First-principles data

## spinel Ge3N4, [001] axis strained by +2%, remaining dimensions unchanged
PBEsol results
uniaxial stress (tension positive): 7.130 GPa

## tetragonal ScCoSi in P4/nmm
HISS results
mean atomic volume: 14.9 Å³/atom

## orthorhombic Mg2Co3In in Cmmm, at the lattice parameters of Mg2Rh3In
HSE06 results
remark: doubtful: the run may have ended in a false, metastable or unconverged electronic or spin state; without LO-TO splitting
highest-frequency Γ mode without LO–TO splitting: 386 cm-1

## rhombohedral Ga6AlBi7 in R3m
LDA results
density of states within about 0.4 eV of the Fermi energy: 0.096 states/eV per atom